CdSnAs2 (R-3m), (11-20) surface, 7.9 Å film
functional: WC
DOS within ~0.2 eV of E_F: 0.451 states/eV per atom

NiPtTi2Si2 (P2_1/m)
functional: PBE
DOS within ~0.4 eV of E_F: 0.507 states/eV per atom